Simulation summary

PbNb6O16 (Amm2)
functional: HSE
calculated smallest direct gap: 3.473 eV

SrGe2I6 (C2/m)
functional: evGW0@r²SCAN
calculated smallest direct gap: 3.607 eV

hexagonal RbSrSb (#194), lattice fixed to that of KSrSb
functional: HSE12
calculated smallest direct gap: 1.524 eV

hexagonal Te2Se (#186), uniaxially strained by -1.5% along [0001]
functional: r²SCAN+rVV10
calculated smallest direct gap: 0.615 eV

monoclinic Ga2SeSTe (#9)
functional: optB88-vdW
calculated smallest direct gap: 1.941 eV

Cd2Ga2O5 (R3m)
functional: HSE
calculated smallest direct gap: 1.417 eV

ZrS3 (Cmcm)
functional: DFT-LDA
calculated smallest direct gap: 0.863 eV
measured: ZrS3 (ZrSe3 type, P21/m): smallest direct gap = 2.57 eV (single crystal, E perpendicular to b, optical absorption)

monoclinic InGa4P5 (#8)
functional: HSE
calculated smallest direct gap: 2.373 eV

monoclinic Hf2TeSH2Br2 (#6)
functional: evGW0@PBEsol
calculated smallest direct gap: 2.683 eV
median energy of the optical transitions: 6.249 eV

monoclinic C8H24Ga2N2 (#14)
functional: DD-RSH-CAM
calculated smallest direct gap: 8.738 eV

Kr (Im-3m)
functional: RS-DDH+SOC
calculated smallest direct gap: 11.63 eV
measured: Kr (solid, Fm-3m): band gap = 11.6 eV (single crystal)

Na2CuSbS4 (I-42m)
functional: HSE12
calculated smallest direct gap: 2.142 eV